[r²SCAN and r²SCAN+rVV10] CIPS (CIPS) (#9): refractive indices for light polarised (along z) = 2.165, refractive indices for light polarised (along b) = 2.699, refractive indices for light polarised (along a) = 2.706
[r²SCAN + SOC] monoclinic LaCuTeS (#14) (remark: The undoped crystal's own electrons and holes change the coefficient by 10 μV/K or more up to 10¹⁸ per cm³ at 600 K and up to 10¹⁹ at 900 K, and the second set's often at heavier doping and lower temperature too. Those values hang on the gap, and on giving electrons and holes the same relaxation time. r2SCAN usually makes a gap too narrow. HSE06 gives these bands a gap of 0.87 eV): undoped conductivity over relaxation time (300 K) = 3.6e-05 ×10¹⁸ per Ω m s, undoped conductivity over relaxation time (600 K) = 0.018 ×10¹⁸ per Ω m s, undoped conductivity over relaxation time (900 K) = 0.19 ×10¹⁸ per Ω m s